## LaB12 (lanthanum dodecaboride) in Fm-3m, No. 225, spin-orbit: if heavy
isotropic Eliashberg theory in r²SCAN results
Tc (iso. Eliashberg, r2SCAN, incl. any SOC correction): 0.0 K

## HfZr in R-3m, No. 166, spin-orbit: if heavy
Eliashberg theory (on r²SCAN's linear response, with PBEsol's spin-orbit correction) results
Tc (iso. Eliashberg, r2SCAN, incl. any SOC correction): 10.4 K
anisotropic Eliashberg Tc (r2SCAN, with any spin-orbit correction): 10.6 K
EPC constant λ: 1.18
logarithmic average phonon frequency ω_log: 11.3 meV
Sommerfeld constant from r2SCAN with any spin-orbit coupling correction included: 14.92 mJ/(mol K²)
clean-limit London penetration depth (r2SCAN, with any spin-orbit correction): 51 nm

## AlOSc3 in Pm-3m, No. 221, spin-orbit: if heavy
isotropic Eliashberg theory in r²SCAN results
Tc (iso. Eliashberg, r2SCAN, incl. any SOC correction): 0.5 K

## B2BeSc in P-3m1, No. 164, spin-orbit: if heavy
isotropic Eliashberg theory in r²SCAN results
Tc (iso. Eliashberg, r2SCAN, incl. any SOC correction): 4.0 K

## Ti3Ru3AsP2 in P3, spin-orbit: if heavy
isotropic Eliashberg theory in r²SCAN results
Tc (iso. Eliashberg, r2SCAN, incl. any SOC correction): 24.7 K

## SiTc3Y2 in P63/mmc, No. 194, spin-orbit: if heavy
isotropic Eliashberg theory in r²SCAN results
Tc (iso. Eliashberg, r2SCAN, incl. any SOC correction): 1.3 K

## GePd4Sc2Sn in P4/mmm, No. 123, spin-orbit: if heavy
Eliashberg theory (on r²SCAN's linear response, with PBEsol's spin-orbit correction) results
Tc (iso. Eliashberg, r2SCAN, incl. any SOC correction): 4.3 K
anisotropic Eliashberg Tc (r2SCAN, with any spin-orbit correction): 4.5 K
r2SCAN electron-phonon coupling constant λ including any spin-orbit correction: 0.97
logarithmic moment ω_log of the Eliashberg spectral function at the r2SCAN level, after any spin-orbit correction: 6.7 meV
Sommerfeld constant from r2SCAN with any spin-orbit coupling correction included: 15.32 mJ/(mol K²)
clean-limit London penetration depth (r2SCAN, with any spin-orbit correction): 66 nm

## Ru4Si3Zn in P4/nbm, No. 125, spin-orbit: if heavy
isotropic Eliashberg theory in r²SCAN results
Tc (iso. Eliashberg, r2SCAN, incl. any SOC correction): 0.0 K

## cubic BaNbO3, spin-orbit: if heavy
isotropic Eliashberg theory in r²SCAN results
Tc (iso. Eliashberg, r2SCAN, incl. any SOC correction): 0.0 K

## MoScTc3Zr in R3m, No. 160, spin-orbit: if heavy
isotropic Eliashberg theory in r²SCAN results
Tc (iso. Eliashberg, r2SCAN, incl. any SOC correction): 8.3 K

## ScBe2B in Cmcm, spin-orbit: if heavy
isotropic Eliashberg theory in r²SCAN results
Tc (iso. Eliashberg, r2SCAN, incl. any SOC correction): 1.9 K

## MgS2Sc in R-3m, No. 166, spin-orbit: if heavy
isotropic Eliashberg theory in r²SCAN results
Tc (iso. Eliashberg, r2SCAN, incl. any SOC correction): 0.2 K

## N4NbTi3 in Pm-3m, No. 221
isotropic Eliashberg theory in r²SCAN results
Tc (iso. Eliashberg, r2SCAN, incl. any SOC correction): 22.8 K

## Al2B in P-3m1, No. 164, spin-orbit: if heavy
isotropic Eliashberg theory in r²SCAN results
Tc (iso. Eliashberg, r2SCAN, incl. any SOC correction): 1.5 K

## Al3Mg in P3m1, No. 156
isotropic Eliashberg theory in r²SCAN results
Tc (iso. Eliashberg, r2SCAN, incl. any SOC correction): 1.3 K

## N8Sc5TiZr2 in I4/mmm, No. 139, spin-orbit: if heavy
isotropic Eliashberg theory in r²SCAN results
Tc (iso. Eliashberg, r2SCAN, incl. any SOC correction): 0.4 K